Ga4AlP3As2 in R3m; HSE06; theoretical direct band gap: 2.048 eV